In vacancy diffusion in bixbyite In2O3 (3- charge state) was studied in RPA+ on HSE06's orbitals (remark: not checked against measurements), where its migration barrier (one hop, over the second shortest distance, 3.37 Å) equals 2.13 eV.
Within r2SCAN, Nb at infinite dilution in δ-AuSn [P6_3/mmc] (remark: it replaces Au; with a chemical potential of -0.21 eV for the replaced atom) is found to have a heat of solution from its element of 0.82 eV.
Within r²SCAN+rVV10, a neutral Mg vacancy in SrCaMgAs2 [Cmc21] (Mg-rich) is found to have a unrelaxed formation energy of 3.51 eV and a change of net moment of 0.0 μB.
A Sb-on-Al antisite in orthorhombic ordered In0.2Al0.8Sb [Imm2] (Wyckoff 4d, x = 0, y = 0.2, z = 0.0) was studied in r²SCAN+rVV10 with HSE06 band edges (remark: further charges may be stable), where its emission width at 300 K (electron capture at charge +1) equals 0.18 eV.
A F substitutional on O in triclinic ordered Hf0.5Ti0.5O2 [P-1] (Wyckoff position 2i (0.22, 0.08, 0.88)) was studied in r²SCAN with HSE06 band edges, where its emission width at 300 K (hole capture at charge 0) equals 0.54 eV.
A Mn substitutional on W in monoclinic YWN3 [P2_1/m] was studied in HSE06, where its transition level above valence band (-2/-3) equals 2.16 eV and its transition level below conduction band (-2/-3) equals 0.23 eV.
Within r2SCAN, a (110) slab of tolovkite (IrSbS) (terminated by S over Ir, from the bulk band edges) is found to have an ionization energy of 5.54 eV.
Within r2SCAN, the hexagonal Ca3Ir(CN)3(0001) surface [P6_3/m] (terminated by Ca3Ir(CN)3 over Ca3Ir(CN)3, from the bulk band edges) is found to have an ionization energy of 3.31 eV.